Task: estimate the DFT-r2SCAN result for FeCo2B (Pnma) (+2.4% biaxial strain in the (010) plane).
Answer: density of electronic states g(E) within roughly 0.4 eV on either side of the Fermi level 0.676 states/eV per atom, spin polarization P close to the Fermi level -57.32 %, maximum local spin moment 2.926 Bohr magnetons, E_strained − E_unstrained 11.29 meV/atom and mean in-plane stress (negative in compression) 7.724 GPa